DFT results

We ran HSE06-D3(BJ)//r2SCAN+rVV10 on the ligand transfer F* + AlCl(CH3)2 → Cl* + AlF(CH3)2, which hands Cl to a top Hf atom (originally bonded to 5 F and 3 O; already with 2 Cl in place of as many F; already 2.8 Å from its original site) on fluorinated m-HfO2(-111) with 18.3 F/nm² (1.31 nm² surface cell) (remark: r2SCAN+rVV10 missed its lab check on barriers; no saddle was found; the barrier from the intact adsorbed state is unknown; the starting surface has a lower form; the surface is metastable, as it has a lower form) and found that its maximum energy climb along the path through desorption, from any state to a later one is 1.60 eV.

We ran DFT (r2SCAN) on an O atom (bonded to 3 In; to 3 In and 1 Zn without the defect; 3.86 Å from the defect) at interstitial H (charge -1; as a hydroxyl; nearest metals Zn at 2.2 Å, Zn at 2.3 Å, In at 2.5 Å, In at 2.6 Å and In at 2.7 Å) in InGaZnO4 quenched into the amorphous state at 270 K ps⁻¹ (remark: not checked against measurements; a learned potential made the glass; metals trap two of the electrons, and in HSE06 such forms are almost never as stable as charge +1; includes a lasting rearrangement of the glass; without the cell's charged background, about 0.2 eV higher per unit of positive charge; with the core hole its sign may differ) and found that its O 1s binding energy shift in the initial-state approximation, relative to the O mean in the pristine film is -0.32 eV and its ΔE_B(O 1s, initial state) with respect to the same site in the defect-free cell is -0.54 eV.

We ran HSE06-D3(BJ)//r2SCAN+rVV10 on the etch step (*O)3Si(CH3) + HF(g) → (*O)3SiF + CH4(g) (HF replacing CH3) on amorphous SiO2 with 4.1 Si-CH3 per nm² (initial Si site coordination: 3 O at 1.62/1.64/1.67 Å + 1 C at 1.85 Å, A_cell = 1.45 nm²) (remark: not checked against measurements; may include the release of crowding strain; one patch of a glass that a learned potential made; one site of one small amorphous model) and found that its energy change of reaction, separated reactants to products after desorption is -1.56 eV, its reaction energy to the adsorbed products, referenced to the separated reactants, excluding desorption is -1.79 eV and its E_des(product) is 0.24 eV.

When a C atom (in C8H20N2Si; bonded to 3 H and C; one of 4 alike) of reacted SiH2(NEt2)2 (split into C8H20N2Si (on Ru) and 2 × H (on Ru)) on Ru(0001) (clean surface) (adsorbed at an areal density of 0.63/nm²) is calculated with RPBE ΔSCF on r2SCAN+rVV10 geometries (remark: not checked against measurements; other products may be lower; a charge-transfer final state, so the main line may lie higher), the core-level C 1s binding-energy shift (relative to C bonded to 3 H and C in gaseous SiH2(NEt2)2, after adding the adsorbate-free surface's work function) is -0.29 eV.